Simulation summary

Ti2GeO6 [C2, monoclinic] by PW91 (remark: doubtful: it includes the strain energy of another functional's geometry) -> mixing energy relative to GeO2 and TiO2 in the P3121 structure -1.954 meV atom⁻¹